| Compound | Symmetry | System | Theory | Remark | Result |
|---|---|---|---|---|---|
| cubic diamond (C) | - | Cl_{C} center, substitution level 1/54 | v2-sregTM | doubtful | cell spin magnetic moment 0.333 Bohr magnetons; maximum site-projected spin moment 0.039 Bohr magnetons |
| SiS2 | C2 | - | r2SCAN+SOC | - | theoretical max. energy gap near EF 2.826 eV; theoretical HOMO-LUMO energy gap ΔEHL 2.826 eV |
| Ba-Pd-Zn compound Ba3Pd2Zn4 | C2/m, no. 12 | - | DFT-HSE06 | - | DOS near EF (about ±0.4 eV) 0.545 states/eV per atom |
| Sr-Au-In-Sn compound Sr2Au4InSn3 | P-4m2, no. 115 | Mg_{In} center, substitution level 1/4 | r2SCAN+SOC | doubtful: it includes the strain energy of another functional's geometry | substitutional energy -0.44 eV |
| Nb-Fe-Ni-Ga compound NbFeNiGa | I-4m2, no. 119 | (100) surface, slab thickness = 5.8 Å | DFT-HSE06 | - | DOS near EF (about ±0.2 eV) 0.667 states/eV per atom |
| Co-Cu compound Co3Cu5 | R-3m, no. 166 | - | DFT-r2SCAN | - | DOS near EF (about ±0.4 eV) 0.511 states/eV per atom; spin polarization ratio near the Fermi energy -46.93 %; maximum site-projected spin moment 1.856 Bohr magnetons |
| Ti4Ru | R-3m | - | PET-OMat-S (machine-learned potential) | - | ΔHf -0.33 eV/atom |
| Ge2O3 | - | 2D slab | DFT (LDA) | - | electron affinity χ 2.36 eV |
| Fe3Ge | Fm-3m | (110) surface, 6.0 Å film | PET-OMat-S (machine-learned potential) | - | surface energy 1.77 J/m^2 |
| Y3Ru2Zn | P4/mmm | (110) surface, 7.2 Å film | DFT-PBEsol | - | surface energy 1.50 J/m^2 |
| C54 Al2Ru | - | Mo_{Ru} center, substitution level 1/8 | DFT-PBEsol | doubtful | substitutional energy 2.23 eV |
| LaPS | Pnma, no. 62 | Si_{P} center, substitution level 1/8 | optB88-vdW | doubtful | cell spin magnetic moment 0.485 Bohr magnetons; maximum site-projected spin moment 0.065 Bohr magnetons |